DFT results

DFT-r2SCAN run on HfO₈PbZr₂ in I4̄2m, under 2.5 GPa pressure (remark: without LO-TO splitting) finished: top zone-centre optical mode = 692 cm-1
DFT-PBEsol run on In4GaN5 in I-4 (remark: without LO-TO splitting) finished: top zone-centre optical mode = 599 cm-1
DFT-r2SCAN run on Cd₂Hg₂Mg₂S₅Te in C2, -3% [010] uniaxial strain (remark: without LO-TO splitting) finished: top zone-centre optical mode = 338 cm-1
DFT-PBEsol run on SeTe₇Zn₈ in P3m1, biaxial ε∥ = -2%, (101̄0) plane (remark: without LO-TO splitting) finished: top zone-centre optical mode = 231 cm-1
DFT-PBEsol run on Ca₃S₄Sr in P4/mmm, +0.75% [110] uniaxial strain (remark: without LO-TO splitting) finished: top zone-centre optical mode = 286 cm-1
DFT-r2SCAN run on SrRuO3 in I4/mcm, +1% biaxial strain in the (110) plane (remark: without LO-TO splitting) finished: top zone-centre optical mode = 644 cm-1
PET-OMat-S (machine-learned potential) run on Ba₃Cr₂S₆ in I4/mmm (remark: without LO-TO splitting) finished: top zone-centre optical mode = 383 cm-1
DFT-r2SCAN run on GaNiY in P6₃/mmc (remark: without LO-TO splitting) finished: top zone-centre optical mode = 225 cm-1
DFT-PBEsol run on AlBGa₂N₄ in P4̄2m, biaxial ε∥ = +1.5%, (001) plane (remark: without LO-TO splitting) finished: top zone-centre optical mode = 739 cm-1
PET-MAD-S 1.6 (machine-learned potential) run on LaRuSi3 in I4mm (remark: without LO-TO splitting) finished: top zone-centre optical mode = 354 cm-1
r2SCAN+D3(BJ) run on Al₃In₂N₅ in R3m, biaxial ε∥ = +2%, (0001) plane (remark: without LO-TO splitting) finished: top zone-centre optical mode = 838 cm-1
SevenNet-l3i5 (machine-learned potential) run on MnCo2In3 in Cmmm (remark: without LO-TO splitting) finished: top zone-centre optical mode = 228 cm-1
DFT (LDA) run on cubic CW (remark: without LO-TO splitting) finished: top zone-centre optical mode = 423 cm-1
DFT-r2SCAN run on La2CoGa in R3m (remark: without LO-TO splitting) finished: top zone-centre optical mode = 202 cm-1
DFT-PBEsol run on V3SnC2 in P63/mmc (remark: without LO-TO splitting) finished: top zone-centre optical mode = 658 cm-1
DFT-r2SCAN run on NbW in Fd3̄m (remark: without LO-TO splitting) finished: top zone-centre optical mode = 252 cm-1
SevenNet-l3i5 (machine-learned potential) run on C₄MoNb₂V in R3m (remark: without LO-TO splitting) finished: top zone-centre optical mode = 669 cm-1
DFT-PBEsol run on BaCaZnIn in F-43m (remark: without LO-TO splitting) finished: top zone-centre optical mode = 135 cm-1
DFT-HSE06 run on CuInNiZr in F4̄3m (remark: without LO-TO splitting) finished: top zone-centre optical mode = 199 cm-1
PET-MAD-S 1.6 (machine-learned potential) run on As₄B₂Ga₃Sb in Cm (remark: without LO-TO splitting) finished: top zone-centre optical mode = 584 cm-1
DFT-PBEsol run on AlCaGaZn₂ in Imm2 (remark: without LO-TO splitting) finished: top zone-centre optical mode = 261 cm-1
PET-OMAD-S+D3(BJ) (machine-learned potential) run on BaBi₂CaZn in Cmc2₁, biaxial ε∥ = +0.5%, (001) plane (remark: without LO-TO splitting) finished: top zone-centre optical mode = 229 cm-1
PET-MAD-S 1.6+D3(BJ) (machine-learned potential) run on Al₄InPSb₄ in Cm (remark: without LO-TO splitting) finished: top zone-centre optical mode = 391 cm-1
PET-OMAD-S (machine-learned potential) run on IrLaP₂Pt in I4̄m2 (remark: doubtful: it relaxed to a cell whose proportions differ from the given one's by over 8%; without LO-TO splitting) finished: top zone-centre optical mode = 363 cm-1
DFT-PBEsol run on LaSi₃Ti in P6₃/mmc (remark: without LO-TO splitting) finished: top zone-centre optical mode = 438 cm-1
DFT (LDA) run on NTi, biaxial ε∥ = +1%, (111) plane (remark: without LO-TO splitting) finished: top zone-centre optical mode = 542 cm-1
PET-OMat-S (machine-learned potential) run on Ni₂SrZn₃ in P6/mmm (remark: without LO-TO splitting) finished: top zone-centre optical mode = 237 cm-1
DFT-HSE06 run on chalcopyrite BCuSe₂ (remark: without LO-TO splitting) finished: top zone-centre optical mode = 610 cm-1
DFT-PBEsol run on Bi₂LaY in R3̄m (remark: without LO-TO splitting) finished: top zone-centre optical mode = 158 cm-1
SevenNet-0 (machine-learned potential) run on AlAsGa₄N₄ in I4̄m2, under 5 GPa pressure (remark: doubtful: it relaxed to a cell whose proportions differ from the given one's by over 8%; without LO-TO splitting) finished: top zone-centre optical mode = 643 cm-1
PET-OMat-S (machine-learned potential) run on Ru₂Si₃ in P6₃/mmc (remark: without LO-TO splitting) finished: top zone-centre optical mode = 373 cm-1
DFT-PBEsol run on C₃Ca₃Se in Cmmm, +0.5% [010] uniaxial strain (remark: without LO-TO splitting) finished: top zone-centre optical mode = 1669 cm-1